DFT results

- TaCl₅ on TaSi₂(10-12) with Si termination and an Ta precoverage of 17.7 per nm², simulation cell of 1.53 nm² in the surface plane: rev-vdW-DF2 (remark: this method missed its lab check on clean surfaces; the surface itself rearranges; an adsorbed state may be short-lived; it may split as it lands; the layer has a lower arrangement that the search missed) ΔE_ads (negative for stable adsorption) -6.18 eV, adsorption energy relative to that on the clean surface (positive = destabilized) -4.36 eV
- a Ge dangling bond (backed by two Ge and one Si) with added NH2 near the interface of SiO2 on relaxed Si0.25Ge0.75(001), 0.5 Å into the Si0.25Ge0.75 from interface 2: r2SCAN (remark: one site in one model; the site was built around H, so may be tight; a lower structure may be missing; not checked against measurements) passivation reaction energy (negative = exothermic) with N₂ and H₂ molecules as reservoirs, EF at mid-gap of Si₀.₂₅Ge₀.₇₅ -1.05 eV, ΔE_pass for NH₃ → 1/2 H₂ passivation (exothermic < 0), EF at midgap of Si₀.₂₅Ge₀.₇₅ -0.06 eV
- fluorine-terminated silicon (110) with one Si-F bond per top-layer atom, etch step (*Si)(*SiF)2SiF + Cl(g) → (*Si)(*SiF)SiClF + *SiF• (Cl• breaking the Si-Si chain bond), periodic slab with a lateral area of 1.25 nm²: r²SCAN+rVV10 (remark: other bonds change too; the saddle covers only a later part of the step; the saddle may be that of another motion) zero-point correction to the activation barrier (from the start of the path) 0.01 eV
- amorphous Ga-Zn oxide (Ga:Zn = 1:5), Zn atom (bonded to 4 O; 3.12 Å from the defect) at an O vacancy (charge 0; the missing O was bonded to 1 Ga and 3 Zn; nearest metals Ga at 1.5 Å, Zn at 1.6 Å, Zn at 2.7 Å, Zn at 2.8 Å and Zn at 3.1 Å): HSE06 on r²SCAN geometries (remark: such values missed their lab check; a learned potential made the glass) C_Q (e²qQ/h) of ⁶⁷Zn 19.2 MHz
- monoclinic HfO2(010) between Mo(110) electrodes with 5.6 more O per nm², O atom (bonded to 1 Ti at 1.92 Å, 1 Mo at 2.01 Å and 1 Hf at 2.05 Å; bonded to the added Ti; 1.9 Å into the monoclinic HfO2(010) from the electrode's outer plane) at Ti on Hf's site (3.2 Å into the monoclinic HfO2(010) from the electrode's outer plane) in a stack: PBEsol ΔSCF on r²SCAN geometries (remark: atoms' shifts narrowly missed their lab check; one small model of the interface) O 1s CLS vs. the same atom with the defect absent -0.03 eV, initial-state term of ΔEB(O 1s) relative to the same atom in the defect-free model 0.17 eV, final-state contribution to the O 1s core-level shift relative to the same atom without the defect -0.20 eV
- tetragonal TiO₂ in No. 141, anatase, pulled along [110] with all other stresses relaxed to zero: PBEsol (remark: the same calculation in r2SCAN missed its lab check; in r2SCAN an instability sets in before the peak) theoretical tensile strength, taken at the first true-stress peak 46.8 GPa
- C on O's site with added H near the interface of amorphous Al2O3 on β-Ga2O3(-201), distance into β-Ga₂O₃ from interface 1: 0.8 Å: HSE06 (remark: one site in one model; a metastable level; the passivant doesn't stay bonded at the defect; includes a wider rearrangement of the stack; an unsure charge correction; this method missed its lab check) ε(+5/+4) − E_VBM(β-Ga₂O₃) 3.80 eV
- the reaction MoH2Cp2(g) + 26/3 O3(g) → Mo(s) + 10 CO2(g) + 6 H2O(g): rev-vdW-DF2 (remark: this method missed its lab check, putting depositions too far uphill) ZPE-uncorrected reaction energy (electronic energies only) -66.39 eV, Gibbs free energy of reaction at 200 °C and 1 bar partial pressure of each gas -70.07 eV, Gibbs free energy of reaction at 300 °C and 1 bar partial pressure of each gas -70.96 eV, Gibbs free energy of reaction at 400 °C and 1 bar partial pressure of each gas -71.83 eV